Computed values

TM gives MnO4 (P2/m, No. 10) (without spin polarization) (remark: doubtful: it includes the strain energy of another functional's geometry) a total energy relative to the ferromagnetically initialized calculation of 472.6 meV per Mn atom.
HSE12 gives LaMnSiN (P4/nmm, No. 129) (without spin polarization) (remark: doubtful: it includes the strain energy of another functional's geometry) a total energy relative to the ferromagnetically initialized calculation of 1483 meV per Mn atom.